Simulation summary

LaSbS<sub>2</sub>F<sub>2</sub> (Pmn2<sub>1</sub>, no. 31), +1.5% (001) biaxial strain / r2SCAN / lowest q = 0 optical phonon frequency ν<sub>opt</sub> (minus sign if imaginary) -86.11 cm^-1 / relative permittivity ε<sub>r</sub> (electronic contribution, averaged over directions) 5.678 / isotropically averaged refractive index n(λ → ∞) 2.383
RbLi2AsBr6 (R-3) / PBEsol / lowest q = 0 optical phonon frequency ν<sub>opt</sub> (minus sign if imaginary) 41.11 cm^-1 / relative permittivity ε<sub>r</sub> (electronic contribution, averaged over directions) 3.589 / isotropically averaged refractive index n(λ → ∞) 1.895 / linear birefringence (e-ray index minus o-ray index) -0.282